Calculated properties

| crystal | space group | system | method | result |
|---|---|---|---|---|
| orthorhombic magnesium copper tin hydride MgCuSn<sub>2</sub>H<sub>6</sub> | Amm2, #38 | - | MACE-MPA-0 (machine-learned potential) | lowest optical phonon at the zone centre (negative if imaginary) -487.3 cm⁻¹ |
| Cu2InGaO4 | P-3m1 | +3.38% shear strain between [1-100] and [0001] | DFT-LDA | lowest optical phonon at the zone centre (negative if imaginary) 35.13 cm⁻¹ |
| orthorhombic lead zirconium titanium oxide Pb<sub>2</sub>ZrTiO<sub>6</sub> | Pmm2, #25 | -0.5% biaxial strain parallel to (001) | r2SCAN meta-GGA | lowest optical phonon at the zone centre (negative if imaginary) 44.13 cm⁻¹ |
| tin selenide SnSe | - | 2D form, +0.75% in-plane biaxial strain | MACE-MPA-0 (machine-learned potential) | lowest optical phonon at the zone centre (negative if imaginary) 42.83 cm⁻¹ |
| PbGe7 | Pmm2 | - | PET-MAD-S 1.6 (machine-learned potential) | lowest optical phonon at the zone centre (negative if imaginary) 44.06 cm⁻¹ |
| cubic vanadium nickel silicide VNiSi | F-43m, #216 | - | MACE-MPA-0 (machine-learned potential) | lowest optical phonon at the zone centre (negative if imaginary) 195.2 cm⁻¹ |
| rhombohedral yttrium scandium aluminum nitride YSc<sub>2</sub>Al<sub>2</sub>N<sub>5</sub> | R-3m, #166 | - | DFT (PBEsol) | lowest optical phonon at the zone centre (negative if imaginary) 96.49 cm⁻¹; mean electronic relative permittivity 8.934; long-wavelength refractive index (mean over directions) 2.989 |
| tetragonal indium aluminum antimonide InAlSb<sub>2</sub> | P-4m2, #115 | - | DFT (PBE) | lowest optical phonon at the zone centre (negative if imaginary) 52.62 cm⁻¹ |
| wurtzite InN | P63mc | -3% biaxial strain in the (10-10) plane | DFT (PBE) | lowest optical phonon at the zone centre (negative if imaginary) 80.28 cm⁻¹ |
| hexagonal Mn<sub>2</sub>SeTe | P-6m2, #187 | - | PET-OMat-S (machine-learned potential) | lowest optical phonon at the zone centre (negative if imaginary) 108.8 cm⁻¹ |
| trigonal Hg<sub>2</sub>AsI | P3m1, #156 | - | SevenNet-0 (machine-learned potential) | lowest optical phonon at the zone centre (negative if imaginary) -75.47 cm⁻¹ |
| BaCaTi2O6 | P4/mmm | +0.5% biaxial strain in the (001) plane | rigid-ion Morse (force field) | lowest optical phonon at the zone centre (negative if imaginary) 97.51 cm⁻¹ |